{"formula": "AlH2I* → AlH2* + I* on Al/Ir-terminated IrAl(110)", "xc": "rev-vdW-DF2", "remark": "the barrier may be far too high, as the path may not begin at the reactant's lowest pose; the saddle is mainly another motion than the bond's breaking", "Al-I distance in the transition state (breaking bond) [Å]": 2.53, "magnitude of the transition state's imaginary frequency (rigid slab) [cm-1]": 34, "net Bader charge on the adsorbate in the transition state [e]": 0.44, "zero-point correction to the forward barrier [eV]": -0.01}
{"formula": "I atom transfer from adsorbed AlCl2I to the Al-terminated θ-CuAl2(001) surface, leaving AlCl2*", "xc": "rev-vdW-DF2", "Al-I distance in the transition state (breaking bond) [Å]": 3.28, "magnitude of the transition state's imaginary frequency (rigid slab) [cm-1]": 19, "net Bader charge on the adsorbate in the transition state [e]": -1.16, "zero-point correction to the forward barrier [eV]": -0.01}
{"formula": "formation of Al* and I* from AlI* on an Al3Ti(110) slab with Al termination", "xc": "rev-vdW-DF2", "Al-I distance in the transition state (breaking bond) [Å]": 3.02, "magnitude of the transition state's imaginary frequency (rigid slab) [cm-1]": 34, "net Bader charge on the adsorbate in the transition state [e]": -0.48, "zero-point correction to the forward barrier [eV]": -0.01}
{"formula": "AlH(CH3)2I(a) → AlH(CH3)2(a) + I(a) on the Al-terminated (110) face of Al3Ta", "xc": "rev-vdW-DF2", "remark": "the barrier may be too low, as DFT didn't follow the whole path", "Al-I distance in the transition state (breaking bond) [Å]": 3.54, "magnitude of the transition state's imaginary frequency (rigid slab) [cm-1]": 46, "net Bader charge on the adsorbate in the transition state [e]": -1.16, "zero-point correction to the forward barrier [eV]": -0.03}
{"formula": "the reaction AlH(CH3)I* → AlH(CH3)* + I* on Al-terminated γ-TiAl(110)", "xc": "rev-vdW-DF2", "Al-I distance in the transition state (breaking bond) [Å]": 3.35, "magnitude of the transition state's imaginary frequency (rigid slab) [cm-1]": 27, "net Bader charge on the adsorbate in the transition state [e]": -1.17, "zero-point correction to the forward barrier [eV]": -0.01}
{"formula": "the reaction AlFI2* → AlFI* + I* on Al/Ni-terminated NiAl(110)", "xc": "rev-vdW-DF2", "Al-I distance in the transition state (breaking bond) [Å]": 4.00, "magnitude of the transition state's imaginary frequency (rigid slab) [cm-1]": 20, "net Bader charge on the adsorbate in the transition state [e]": -0.32, "zero-point correction to the forward barrier [eV]": 0.00}
{"formula": "Al(acac)I* + I* formation from Al(acac)I2* at the Al/Rh-terminated (110) facet of RhAl", "case": "acac: acetylacetonate", "xc": "rev-vdW-DF2", "remark": "the barrier may be too low, as DFT didn't follow the whole path", "Al-I distance in the transition state (breaking bond) [Å]": 4.32, "magnitude of the transition state's imaginary frequency (rigid slab) [cm-1]": 25, "net Bader charge on the adsorbate in the transition state [e]": 0.45, "zero-point correction to the forward barrier [eV]": -0.01}